GaB$_5$N$_4$P$_2$ (space group Amm2, no. 38); DFT (LDA); electron effective mass 0.24 mₑ
Mo4S3Te5 (space group Cm); DFT (LDA) (remark: doubtful: the gap is so narrow that the bands may be inverted); electron effective mass 0.63 mₑ
sillimanite (Al2SiO5) (space group Pnma); DFT-r2SCAN; electron effective mass 0.43 mₑ
Sn$_5$MgO$_6$ (space group P4mm, no. 99); r2SCAN+D3(BJ); electron effective mass 0.37 mₑ
Mg$_3$CdO$_4$ (space group Cm, no. 8); GLLB-SC; electron effective mass 0.41 mₑ
BaBi$_2$HfO$_6$ (space group R32, no. 155); DFT-PBEsol; electron effective mass 0.56 mₑ
Ge4SSe2Te (space group Pm); DFT-r2SCAN; electron effective mass 0.24 mₑ
In$_2$Ga$_3$P$_5$ (space group R3m, no. 160); DFT-PBE; electron effective mass 0.07 mₑ
SnO2 (space group C2/c); DFT-PBE; electron effective mass 0.29 mₑ; vs lab value: SnO2 (P42/mnm): electron mass 0.3 m_e (density-of-states)
CaPbZr$_2$O$_6$ (space group Amm2, no. 38), P = 8 GPa; RPBE (remark: doubtful); electron effective mass 0.86 mₑ
Sc$_5$Al$_2$N$_7$ (space group R$\bar{3}$m, no. 166); DFT-PBE (remark: doubtful: the gap is so narrow that the bands may be inverted); electron effective mass 0.30 mₑ
TiGeN$_2$O (space group Cm, no. 8), shear strain of +4.5% between the [001] and [010] directions; DFT-PBEsol (remark: doubtful); electron effective mass 1.43 mₑ